Simulation summary

* triclinic Cs1 F6 Ga1 Sn1 [P1]: DFT-PBEsol (remark: doubtful) mean nearest-neighbour distance 2.056 angstrom, shortest center-to-vertex distance in the F coordination polyhedron 1.846 angstrom